DFT results

[HSE] an O vacancy near the interface of GeO2 on Ge(001), 0.8 Å into the Ge from interface 2, at a site bonded to 2 Ge (remark: one site in one model; one charge is only metastable; not converged with the cell's size; this method missed its lab check): thermodynamic charge-state transition energy (-1/-2) measured from the valence band top of amorphous GeO2 = 4.12 eV, E_CBM(a-GeO2) − ε(-1/-2) = 1.06 eV